cubic Sr2ScAlO6 (space group Fm-3m) was studied in MACE-MPA-0 (machine-learned potential), where its polycrystalline P-wave velocity equals 6.673 km s⁻¹, its speed of sound (shear waves, polycrystal) equals 3.259 km s⁻¹ and its θ_D from the mean sound velocity equals 466.0 K. Within MACE-MPA-0 (machine-learned potential), orthorhombic Ti5Ir (space group Cmmm) (remark: without LO-TO splitting) is found to have a maximum zone-center phonon frequency (no LO-TO splitting) of 213 1/cm. trigonal SnGe2 (space group P-3m1) ((0001) biaxial strain, ε = -1%) was studied in DFT (LDA), where its volume per atom equals 25.0 Å³/atom. trigonal PbHgSSe (space group P3m1) was studied in PET-OMat-S (machine-learned potential) (remark: without LO-TO splitting), where its maximum zone-center phonon frequency (no LO-TO splitting) equals 253 1/cm. tetragonal Zr3Au2In (space group P4/mmm) was studied in hybrid DFT (HSE06), where its calculated bandgap equals 0.00 eV. Within DFT (LDA), cubic Co2Si3Ge (space group Pn-3m) (remark: doubtful) is found to have a N(E) within ~0.4 eV of E_F of 0.341 states/eV per atom. Within hybrid DFT (HSE06), hexagonal SrMgZn4 (space group P6/mmm) is found to have a volume per atom of 21.4 Å³/atom. cubic ZrRu2Si (space group Fm-3m) (external pressure of 3 GPa) was studied in DFT (r2SCAN), where its volume per atom equals 14.6 Å³/atom. Within DFT-PBEsol, chalcopyrite LiInTe2 (space group I-42d) is found to have a calculated minimum vertical band gap of 1.468 eV. Experimentally, it has a band gap of 1.5 eV (tetragonal, direct). Within optB86b-vdW, tetragonal Sc2Te (space group I4/mmm) is found to have a calculated bandgap of 0.00 eV. cubic La6Sn2ON (space group Fm-3m) was studied in BEEF-vdW, where its ΔE_f equals -1.29 eV per atom. Within DFT (r2SCAN), monoclinic Y5ScSe3S3 (space group Cm) is found to have a ΔE_f of -2.13 eV per atom. monoclinic Ca5SeS3Te (space group Cm) was studied in WC, where its hole eff. mass (directional harmonic avg.) equals 0.481 m_0. hexagonal CaAuGe (space group P63/mmc) (in the CaPtGe lattice) was studied in DFT (r2SCAN), where its c-axis resistivity scaling figure of merit (ρ_0λ) equals 11.89 10⁻¹⁶ Ω m². ZrRu2Sn (space group Fm-3m) (-1% biaxial strain in the (001) plane) was studied in PBEsol+DMFT, where its max. long-lived d moment (PM state) equals 0.000 Bohr magnetons and its largest instantaneous d-shell magnetic moment equals 1.434 Bohr magnetons. Within MS0, rhombohedral In7P5Sb2 (space group R3m) (remark: doubtful: it includes the strain energy of another functional's geometry) is found to have a ΔE_f of -0.17 eV per atom. TiIrRhIn (space group I-4m2) (+1% biaxial strain in the (001) plane, other dimensions held) was studied in PET-OMAD-S (machine-learned potential), where its E_strain equals 4.030 meV/atom and its average in-plane stress (tensile positive) equals 4.110 GPa. monoclinic Mg2CdZnTe4 (space group Cm) was studied in hybrid DFT (HSE06), where its volume per atom equals 32.9 Å³/atom. YSeO3F (space group P21/m) (-0.75% uniaxial strain along [100]) was studied in DFT-PBEsol, where its total (electronic + ionic) dielectric constant equals 8.5. Within DFT-PBEsol, PdAuNiSn (space group P3m1) is found to have an elastic constant C13 of 95.81 GPa, an elastic constant C33 of 223.6 GPa, an elastic constant C44 of 30.35 GPa, a direction-averaged Drude plasma frequency of 4.758 eV, an ω_p (basal plane) of 4.999 eV and a c-axis Drude plasma frequency of 4.236 eV. Within hybrid DFT (HSE06), tetragonal Ag4CuAu3Bi4 (space group I-42m) is found to have a calculated bandgap of 0.00 eV. Within hybrid DFT (HSE06), beta1-Cu3Al (space group Fm-3m) is found to have a lowest zone-centre optic mode frequency (negative when imaginary) of 153.8 1/cm. Sc6NiPd2Zn3 (space group Cmmm) was studied in BEEF-vdW, where its volume per atom equals 18.3 Å³/atom. Within DFT-PBEsol, triclinic AlInGa2S4Se2 (space group P1) (ε_[010] = +2.4%, uniaxial) is found to have a volume per atom of 23.6 Å³/atom.